DFT results

compound, space group, method, result
PdK2CsF5, "P4/mbm, No. 127", r²SCAN, rms displacement along one axis at 298 K (Cs) 0.138 Å; rms displacement along one axis at 298 K (K) 0.128 Å; rms displacement along one axis at 298 K (Pd) 0.105 Å; rms displacement along one axis at 298 K (F) 0.152 Å
CoYSi2, "Cmcm, No. 63", r²SCAN, rms displacement along one axis at 298 K (Y) 0.072 Å; rms displacement along one axis at 298 K (Co) 0.077 Å; rms displacement along one axis at 298 K (Si) 0.081 Å
Al2Ca3Si2, "Immm, No. 71", r²SCAN, rms displacement along one axis at 298 K (Ca) 0.102 Å; rms displacement along one axis at 298 K (Al) 0.097 Å; rms displacement along one axis at 298 K (Si) 0.095 Å
InPt2Ti2Sb, "I-42d, No. 122", r²SCAN, rms displacement along one axis at 298 K (Ti) 0.069 Å; rms displacement along one axis at 298 K (Pt) 0.068 Å; rms displacement along one axis at 298 K (In) 0.072 Å; rms displacement along one axis at 298 K (Sb) 0.069 Å
Ag3GeP7, "P2_1/m, No. 11", r²SCAN, rms displacement along one axis at 298 K (Ag) 0.110 Å; rms displacement along one axis at 298 K (Ge) 0.088 Å; rms displacement along one axis at 298 K (P) 0.086 Å
TaNd3O7, "C222_1, No. 20", r²SCAN, rms displacement along one axis at 298 K (Nd) 0.071 Å; rms displacement along one axis at 298 K (Ta) 0.061 Å; rms displacement along one axis at 298 K (O) 0.089 Å
Al5Bi3O12, "Ia-3d, No. 230", r²SCAN, rms displacement along one axis at 298 K (Bi) 0.085 Å; rms displacement along one axis at 298 K (Al) 0.062 Å; rms displacement along one axis at 298 K (O) 0.074 Å
MgCrVP2O8F2, "P-1, No. 2", r²SCAN+U, rms displacement along one axis at 298 K (Mg) 0.082 Å; rms displacement along one axis at 298 K (Cr) 0.063 Å; rms displacement along one axis at 298 K (V) 0.066 Å; rms displacement along one axis at 298 K (P) 0.065 Å; rms displacement along one axis at 298 K (O) 0.092 Å; rms displacement along one axis at 298 K (F) 0.086 Å
LiPd, P-6m2, r²SCAN, rms displacement along one axis at 298 K (Li) 0.125 Å; rms displacement along one axis at 298 K (Pd) 0.087 Å
SrSbAsO6, "P312, No. 149", r²SCAN, rms displacement along one axis at 298 K (Sr) 0.085 Å; rms displacement along one axis at 298 K (Sb) 0.065 Å; rms displacement along one axis at 298 K (As) 0.065 Å; rms displacement along one axis at 298 K (O) 0.084 Å
AuAgS2, "C2/m, No. 12", r²SCAN+rVV10, rms displacement along one axis at 298 K (Ag) 0.166 Å; rms displacement along one axis at 298 K (Au) 0.108 Å; rms displacement along one axis at 298 K (S) 0.119 Å
SnCrPdO6, "P4_2nm, No. 102", r²SCAN, rms displacement along one axis at 298 K (Pd) 0.049 Å; rms displacement along one axis at 298 K (Cr) 0.056 Å; rms displacement along one axis at 298 K (Sn) 0.056 Å; rms displacement along one axis at 298 K (O) 0.074 Å
VNbSr2O6, "I4/m, No. 87", r²SCAN+U, rms displacement along one axis at 298 K (Sr) 0.085 Å; rms displacement along one axis at 298 K (Nb) 0.054 Å; rms displacement along one axis at 298 K (V) 0.055 Å; rms displacement along one axis at 298 K (O) 0.087 Å
Bi2Ca2O2S3, "C2/m, No. 12", r²SCAN, rms displacement along one axis at 298 K (Ca) 0.097 Å; rms displacement along one axis at 298 K (Bi) 0.093 Å; rms displacement along one axis at 298 K (O) 0.097 Å; rms displacement along one axis at 298 K (S) 0.124 Å
MoIn2SbO8, "Cmmm, No. 65", r²SCAN+U, rms displacement along one axis at 298 K (In) 0.062 Å; rms displacement along one axis at 298 K (Mo) 0.057 Å; rms displacement along one axis at 298 K (Sb) 0.055 Å; rms displacement along one axis at 298 K (O) 0.077 Å
Bi4Ru2O11, P-1, r²SCAN, rms displacement along one axis at 298 K (Bi) 0.084 Å; rms displacement along one axis at 298 K (Ru) 0.061 Å; rms displacement along one axis at 298 K (O) 0.093 Å